Calculated properties

AlB<sub>2</sub>Ni<sub>5</sub> [Immm, #71]; r2SCAN; Ni 3d projected DOS at the Fermi level (states/eV per Ni atom) 0.44; Al 3p projected DOS at the Fermi level (states/eV per Al atom) 0.36; B 2p projected DOS at the Fermi level (states/eV per B atom) 0.23